Calculated properties

[PBEsol+D3] α-magnesium chloride: computed band gap = 5.4 eV [experiment: band gap 9.2 eV]
[r2SCAN] As4Te3 (space group R-3m, #166): density of states within about 0.2 eV of the Fermi level = 0.068 states/eV per atom